HSE12s gives W4Mo4Cr [Fmmm, orthorhombic] a density of states within about 0.2 eV of the Fermi energy of 0.436 states/eV per atom.
LDA predicts that NbPd2 [I4/mmm, tetragonal] has a density of states within about 0.2 eV of the Fermi energy of 0.742 states/eV per atom and an average v_F of 3.159 10⁵ m/s.
HSE06 gives a (001) surface slab of HfTaSi (~7 Å thick, indexed on the ordered crystal's axes, outermost Hf replaced by Nb) a density of states within about 0.2 eV of the Fermi energy of 0.307 states/eV per atom.
HSE06 gives the (0001) face of Ni3Ti-type TiPt3 (thickness t = 6.7 Å) a density of states within about 0.2 eV of the Fermi energy of 0.544 states/eV per atom.
GAM predicts that the (001) face of La4Zn2O [I4/mmm, tetragonal] (thickness t = 7.3 Å) has a density of states within about 0.2 eV of the Fermi energy of 1.677 states/eV per atom.
rVV10 predicts that the (010) face of MoNiB2 [P21/m, monoclinic] (thickness t = 9.1 Å) has a density of states within about 0.2 eV of the Fermi energy of 0.393 states/eV per atom.
LDA gives MnGaSn [I4/mmm, tetragonal] a density of states within about 0.2 eV of the Fermi energy of 0.793 states/eV per atom, a spin polarization near E_F of -27.65 % and a maximum site-projected spin moment of 1.983 μ_B.
HSE12 gives the (001) surface of SrBiAs [Cmcm] (6.5 Å film) (remark: doubtful) a density of states within about 0.2 eV of the Fermi energy of 0.479 states/eV per atom.
r²SCAN gives the (001) face of ScAu8Ga2 [C2/m, monoclinic] (thickness t = 19.4 Å) a density of states within about 0.2 eV of the Fermi energy of 0.272 states/eV per atom.
r²SCAN predicts that PdAg4Zn5 [P4/mmm, tetragonal] has a density of states within about 0.2 eV of the Fermi energy of 0.286 states/eV per atom.
HSE03 gives Ni2CuAl2 [R3m] a density of states within about 0.2 eV of the Fermi energy of 0.322 states/eV per atom.
r2SCAN+SOC predicts that the (110) face of Hf2MoRu [P4/mmm, tetragonal] (thickness t = 4.6 Å) has a density of states within about 0.2 eV of the Fermi energy of 1.036 states/eV per atom.
r2SCAN+SOC gives the (100) face of V5GaAl2 [I4/mmm, tetragonal] (thickness t = 9.1 Å) a density of states within about 0.2 eV of the Fermi energy of 0.812 states/eV per atom.
BEEF-vdW gives the (001) face of YZn3 [Pnma, orthorhombic] (thickness t = 5.0 Å) a density of states within about 0.2 eV of the Fermi energy of 0.974 states/eV per atom.
optPBE-vdW gives the (010) face of Y3Ni2Si2 [Immm, orthorhombic] (thickness t = 10.1 Å) a density of states within about 0.2 eV of the Fermi energy of 1.023 states/eV per atom.
PBEsol gives IrRh4 [R-3m] a density of states within about 0.2 eV of the Fermi energy of 1.209 states/eV per atom, a Voigt–Reuss–Hill shear modulus of 188.0 GPa, a VRH Young's modulus of 470.3 GPa, a C11 of 594.3 GPa, a C12 of 191.6 GPa and a C13 of 162.4 GPa.